Simulation summary

- Hf on Al's site near the interface of amorphous HfO2 on amorphous Al2O3, 1.1 Å into the amorphous Al2O3 from interface 1, at a site bonded to 5 O: r2SCAN (remark: one site in one model; one charge is only metastable; the glass itself may hold the carrier; the same calculation in HSE06 missed its lab check) Fermi level above the amorphous HfO2 VBM at which charge states +1 and 0 have equal formation energy 4.39 eV
- defect complex V_O + 2 H near the heterointerface of an amorphous HfO2 film on amorphous SiO2, a-HfO2 side of interface 1, d = 2.7 Å: HSE06 (remark: one site in one model; a metastable level; this method missed its lab check) Fermi level above the amorphous HfO2 VBM at which charge states +1 and 0 have equal formation energy 2.72 eV